First-principles data

## gaseous PH2(NEt2), name: (diethylamino)phosphine
ωB97X-D3(BJ) results
ZPE: 4.320 eV

## gaseous Ru(dmae)2, name: bis(2-dimethylaminoethoxo)ruthenium
ωB97X-D3(BJ) results
remark: a ground state's spin is unsure
ZPE: 7.974 eV

## gaseous AlCl(AsH3)⁺, doublet, cation of: (arsine)chloroaluminium
ωB97X-D3(BJ) results
ZPE: 0.727 eV
lowest harmonic vibrational frequency: 44 cm⁻¹
harmonic wavenumber of the highest-frequency mode: 2393 cm⁻¹

## gaseous Se(CF3)⁺, triplet, cation of: (trifluoromethyl)selenium
ωB97X-D3(BJ) results
ZPE: 0.386 eV
lowest harmonic vibrational frequency: 222 cm⁻¹
harmonic wavenumber of the highest-frequency mode: 1321 cm⁻¹

## gaseous GeH(OMe)3⁻, doublet, anion of: trimethoxygermane
ωB97X-D3(BJ) results
remark: the ion is at best metastable
ZPE: 3.568 eV

## gaseous TiCpF2⁺, singlet, cation of: (cyclopentadienyl)difluorotitanium
ωB97X-D3(BJ) results
ZPE: 2.455 eV

## gaseous GaH3(OMe2)⁻, doublet, in loosely held pieces, anion of: (dimethyl ether)trihydridogallium
ωB97X-D3(BJ) results
remark: the ion is at best metastable
ZPE: 2.669 eV

## gaseous ZrCpBr3⁺, doublet, cation of: tribromo(cyclopentadienyl)zirconium
ωB97X-D3(BJ) results
ZPE: 2.358 eV

## gaseous aniline⁺, doublet, cation of: aniline
ωB97X-D3(BJ) results
ZPE: 3.231 eV

## gaseous Rh(acac)(C2H4)2⁻, doublet, anion of: (acetylacetonato)bis(ethylene)rhodium
ωB97X-D3(BJ) results
ZPE: 5.951 eV

## gaseous SeO3⁻, doublet, anion of: selenium trioxide
ωB97X-D3(BJ) results
ZPE: 0.231 eV

## gaseous StBu, name: tert-butanethiyl radical
ωB97X-D3(BJ) results
ZPE: 3.329 eV

## gaseous SiBr2I⁺, singlet, cation of: dibromoiodosilyl radical
ωB97X-D3(BJ) results
ZPE: 0.114 eV

## gaseous InMe2(OtBu)⁻, doublet, anion of: (tert-butoxo)dimethylindium
ωB97X-D3(BJ) results
ZPE: 5.287 eV

## gaseous SiHBr⁻, doublet, anion of: bromosilylene
ωB97X-D3(BJ) results
ZPE: 0.183 eV

## gaseous CF3Cl⁺, doublet, cation of: chlorotrifluoromethane
ωB97X-D3(BJ) results
ZPE: 0.396 eV
lowest harmonic vibrational frequency: 102 cm⁻¹
harmonic wavenumber of the highest-frequency mode: 1605 cm⁻¹

## gaseous MnCp(OH)⁻, quintet, anion of: (cyclopentadienyl)(hydroxo)manganese
ωB97X-D3(BJ) results
ZPE: 2.558 eV

## gaseous Al(iBu), name: isobutylaluminium
ωB97X-D3(BJ) results
ZPE: 3.286 eV

## gaseous AlCp⁺, doublet, cation of: (cyclopentadienyl)aluminium
ωB97X-D3(BJ) results
ZPE: 2.326 eV

## gaseous Ru(CO)2⁺, doublet, cation of: dicarbonylruthenium
ωB97X-D3(BJ) results
ZPE: 0.454 eV
lowest harmonic vibrational frequency: 110 cm⁻¹
harmonic wavenumber of the highest-frequency mode: 2263 cm⁻¹

## gaseous WCl(NH2)⁻, quartet, anion of: amidochlorotungsten
ωB97X-D3(BJ) results
ZPE: 0.673 eV
lowest harmonic vibrational frequency: 49 cm⁻¹
harmonic wavenumber of the highest-frequency mode: 3605 cm⁻¹

## gaseous CoO(OH)⁻, quartet, anion of: hydroxooxocobalt
ωB97X-D3(BJ) results
ZPE: 0.386 eV

## gaseous Ge(OEt)4, name: tetraethoxygermane
ωB97X-D3(BJ) results
ZPE: 7.769 eV

## gaseous AlH⁻, doublet, anion of: aluminium monohydride
ωB97X-D3(BJ) results
remark: more diffuse functions might bind the anion more
ZPE: 0.092 eV
vibrational wavenumber in the harmonic approximation: 1488 cm⁻¹

## gaseous Ru(MeCp)H⁺, doublet, cation of: hydrido(methylcyclopentadienyl)ruthenium
ωB97X-D3(BJ) results
ZPE: 3.276 eV

## gaseous SnO(OH)⁺, singlet, rearranged, cation of: hydroxooxotin
ωB97X-D3(BJ) results
ZPE: 0.461 eV

## gaseous SiFClBr2, name: dibromochlorofluorosilane
ωB97X-D3(BJ) results
ZPE: 0.210 eV
lowest harmonic vibrational frequency: 112 cm⁻¹
harmonic wavenumber of the highest-frequency mode: 935 cm⁻¹

## gaseous Fe(acac)2⁻, quartet, anion of: bis(acetylacetonato)iron
ωB97X-D3(BJ) results
ZPE: 6.059 eV

## gaseous Ga(NCO), name: (isocyanato)gallium
ωB97X-D3(BJ) results
ZPE: 0.340 eV
harmonic wavenumber of the highest-frequency mode: 2334 cm⁻¹

## gaseous MnMe(CO)⁻, quartet, anion of: carbonyl(methyl)manganese
ωB97X-D3(BJ) results
ZPE: 1.091 eV
lowest harmonic vibrational frequency: 79 cm⁻¹
harmonic wavenumber of the highest-frequency mode: 3048 cm⁻¹

## gaseous BH2(NEtMe), name: (ethylmethylamino)borane
ωB97X-D3(BJ) results
ZPE: 3.650 eV

## gaseous Ir(C2H4)2⁻, singlet, anion of: bis(ethylene)iridium
ωB97X-D3(BJ) results
ZPE: 2.850 eV